First-principles data

1. Pb₃Ti₂SiO₉ [P4/mmm], at 5 GPa: PBEsol lattice parameter a 3.850 Å, unit cell dimension c 11.34 Å, density 8.793 g/cm^3, ⟨dNN⟩ 2.033 Å, minimum first-shell distance around Si 1.722 Å, largest Si–ligand distance in the first coordination shell 1.925 Å
2. KFeTiF₆ [Imma]: PBE+U lattice parameter a 7.258 Å, lattice parameter b 7.685 Å, unit cell dimension c 10.71 Å
3. PtNi₃SiGe₃ [Pm]: PBEsol lattice parameter a 5.341 Å, lattice parameter b 3.489 Å, unit cell dimension c 5.844 Å, density 9.410 g/cm^3, ⟨dNN⟩ 2.346 Å, β (conventional cell) 90.46 deg
4. ZrWO₅ [I4mm]: PBE lattice parameter a 5.343 Å, unit cell dimension c 9.766 Å, density 4.229 g/cm^3, ⟨dNN⟩ 1.884 Å
5. HfZrTi₂NbN₅ [Imm2], -1% uniaxial strain along [010]: r2SCAN lattice parameter a 3.127 Å, lattice parameter b 4.378 Å, unit cell dimension c 15.61 Å, density 8.213 g/cm^3, ⟨dNN⟩ 2.174 Å, minimum first-shell distance around Hf 2.173 Å
6. LiCuMnF4 [Imma]: PBE+U lattice parameter a 5.949 Å, lattice parameter b 6.570 Å, unit cell dimension c 8.853 Å
7. NaAlH₄ [I4₁/a], -3% biaxial strain in the (001) plane: PBE lattice parameter a 4.848 Å, unit cell dimension c 11.34 Å, density 1.346 g/cm^3, ⟨dNN⟩ 1.748 Å, minimum first-shell distance around Al 1.635 Å, largest Al–ligand distance in the first coordination shell 1.635 Å [observed: unstrained NaAlH4 (I41/a): a = 5.021, c = 11.346 Å; unstrained NaAlH4 (tetragonal, I41/a): density 1.28 g/cm³]
8. Co₆Ge₄C [P6₃/mmc]: PBE lattice parameter a 5.033 Å, unit cell dimension c 12.50 Å
9. HfZrSe₄, atomically thin sheet, +2.4% uniaxial strain in its plane, at right angles to a shortest lattice vector: PBEsol lattice parameter a 3.714 Å, lattice parameter b 6.598 Å, ⟨dNN⟩ 2.668 Å, thickness between the outermost atoms 3.121 Å, minimum first-shell distance around Hf 2.661 Å, largest Hf–ligand distance in the first coordination shell 2.674 Å
10. BiSbSeTe₂, atomically thin sheet, +1.5% uniaxial strain in its plane, at right angles to a shortest lattice vector: r2SCAN lattice parameter a 4.247 Å, lattice parameter b 7.510 Å, ⟨dNN⟩ 3.009 Å, thickness between the outermost atoms 7.139 Å, minimum first-shell distance around Sb 2.969 Å, largest Sb–ligand distance in the first coordination shell 3.097 Å
11. InGaSSe [P3m1], +4.5% biaxial strain in the (0001) plane: PBE+D3(BJ) lattice parameter a 3.984 Å, unit cell dimension c 15.63 Å, density 4.569 g/cm^3, ⟨dNN⟩ 2.543 Å, minimum first-shell distance around Se 2.537 Å, largest Se–ligand distance in the first coordination shell 2.646 Å
12. Nb2VN3 [P-6m2]: LDA lattice parameter a 2.858 Å, unit cell dimension c 8.291 Å, density 7.891 g/cm^3, ⟨dNN⟩ 2.136 Å, minimum first-shell distance around V 2.085 Å, largest V–ligand distance in the first coordination shell 2.085 Å